First-principles data

* antipolar Pbca HfO₂ (211) slab in vacuum (5 cation layers), indexed on a 10.0 × 5.2 × 5.0 Å cell, bare: one-shot HSE06 on r²SCAN+rVV10 orbitals and geometries (remark: not checked against measurements; the k-mesh can miss a band edge) E_vac − E_CBM(bulk) averaged over both faces 2.25 eV
* slab model of the monoclinic ZrO₂ (110) surface (P21/c, free-standing, 8 cation layers), 2×1 cell, bare: r²SCAN+rVV10 (remark: not checked against measurements; the k-mesh can miss a band edge) E_vac − E_CBM(bulk) averaged over both faces 1.94 eV
* a free-standing (110) film of 9 cation layers cut from rock salt (Fm-3m) AlN, bare: r²SCAN+rVV10 (remark: not checked against measurements; the k-mesh can miss a band edge) E_vac − E_CBM(bulk) averaged over both faces -0.07 eV
* a free-standing (110) film of 6 cation layers cut from tetragonal (P42/nmc) Hf0.5Zr0.5O2, indexed on a 3.6 × 3.6 × 5.2 Å cell, Hf and Zr in alternate planes, with 2 × (O replaced by 2 F) on each face per 26 Å² cell: r²SCAN+rVV10 (remark: not checked against measurements; it may have no barrier to the lower form; only metastable; the k-mesh can miss a band edge) E_vac − E_CBM(bulk) averaged over both faces 3.51 eV
* unsupported (101̄0) nanosheet of 6 cation layers taken from the wurtzite polymorph of ZnO (P6_3mc), 2×1 cell, with 1 H2O taken up on each face per 34 Å² cell: one-shot HSE06 on r²SCAN+rVV10 orbitals and geometries (remark: not checked against measurements; sensitive to the arrangement of H; the k-mesh can miss a band edge) E_vac − E_CBM(bulk) averaged over both faces 4.38 eV
* a free-standing (110) film of 3 cation layers cut from cubic (fluorite, Fm-3m) CeO2, bare: HSE06 on r²SCAN+rVV10 geometries (remark: not checked against measurements; the k-mesh can miss a band edge) E_vac − E_CBM(bulk) averaged over both faces 2.42 eV
* free-standing (001)-cut membrane of rutile-structured TiO₂ (P42/mnm) comprising 7 cationic layers, bare: r²SCAN+rVV10 (remark: not checked against measurements; the k-mesh can miss a band edge) E_vac − E_CBM(bulk) averaged over both faces 3.51 eV
* free-standing α-PbO₂-type (Pbcn) SnO₂(001) slab with 4 cation layers, indexed on a 4.7 × 5.7 × 5.2 Å cell, bare: one-shot HSE06 on r²SCAN+rVV10 orbitals and geometries (remark: not checked against measurements; it may have no barrier to the lower form; a one-shot gap may be too wide; only metastable; the k-mesh can miss a band edge) electron affinity (EA) from the bulk conduction band minimum, higher-vacuum-level face 6.17 eV, E_ea relative to the bulk conduction-band edge (face with the lower vacuum energy) 5.99 eV
* unsupported (001) thin film of β-phase (C2/m) Ga₂O₃ with a thickness of 6 cation layers, indexed on a 12.2 × 3.0 × 5.8 Å cell, 2×1 cell, with 5 H2O taken up on each face per 37 Å² cell: r²SCAN+rVV10 (remark: not checked against measurements; some molecules are loosely bound and turn easily; sensitive to the arrangement of H; the k-mesh can miss a band edge) E_vac − E_CBM(bulk) averaged over both faces 5.29 eV
* isolated Al₂O₃(100) slab of 6 cation layers built from the θ phase (C2/m), indexed on a 11.8 × 2.9 × 5.6 Å cell, 2×1 cell, with 1 NH3 taken up on each face per 33 Å² cell: one-shot HSE06 on r²SCAN+rVV10 orbitals and geometries (remark: not checked against measurements; the lowest empty level may be a vacuum state; sensitive to the arrangement of H; the k-mesh can miss a band edge) E_vac − E_CBM averaged over both faces 0.66 eV, calculated band gap (counting any surface states) 4.62 eV